Calculated properties

TaWCo6 in P-6m2 (-1% biaxial strain in the (10-10) plane) was studied in EAM (force field), where its ΔE vs. the undeformed cell equals -1.598 meV/atom and its average in-plane stress (tensile positive) equals 1.577 GPa.